Computed values

Compound  Space group  Case  Theory  Remark  Result
rhombohedral bismuth telluride Bi8Te3  R-3m, no. 166  (01-12)-oriented surface, top layer Bi, then Bi and Te  r2SCAN+rVV10  -  averaged surface energy E_surf 0.52 J m⁻²; azimuthally averaged mean surface stress (tensile > 0) 0.8 N/m
MgZnTe2  I-42d  Zn on Te's site  HSE06 hybrid DFT  -  (-1/-2) level relative to the valence band maximum 2.55 eV; (-1/-2) level's depth below the conduction band minimum 0.23 eV
Si2N2O  Cmc21  B on Si's site next to C on N's site  HSE06 hybrid DFT  B_Si–C_N(+2) has rearranged away from the named sites; the host may rearrange around B_Si–C_N(+2); B_Si–C_N can rearrange into a lower defect  metastable (+2/+1) level relative to the valence band maximum 1.08 eV; metastable (+2/+1) level's depth below the conduction band minimum 5.52 eV
monoclinic silver fluorosulfate (AgSO3F)  P21, no. 4  carbon incorporated on the oxygen sublattice (C_O), Wyckoff site 2a, (x, y, z) = (0.49, 0.76, 0.25), atomic chemical potentials minimizing the defect formation energy  r2SCAN with HSE06 band edges  -  defect formation energy E^f for a mid-gap Fermi level 5.21 eV
triclinic CdC12N2H10Br2  P-1, no. 2  (100)-oriented surface, top layer Br, then H, from the bulk band edges  r2SCAN+rVV10  -  electron affinity (EA) 4.60 eV
monoclinic Ag4CdSi2S7  Cc, no. 9  sulfur on the cadmium site (S_Cd), at the allowed chemical potentials that minimize its formation energy  r2SCAN with HSE06 band edges  further charges may be stable  defect formation energy E^f for a mid-gap Fermi level 0.93 eV
β-silicon nitride  -  hafnium incorporated on the silicon sublattice neighboring a missing silicon atom (Hf_Si–v_Si)  HSE06 hybrid DFT  Hf_Si–v_Si(-4) may not be converged; Hf_Si–v_Si can rearrange into a lower defect  metastable (-3/-4) level relative to the valence band maximum 2.58 eV; metastable (-3/-4) level's depth below the conduction band minimum 3.20 eV
orthorhombic Ca2CoRhSn4 intermetallic  Amm2, no. 38  (100)-oriented surface, top layer Sn, then CaRh  r2SCAN meta-GGA  -  work function 4.11 eV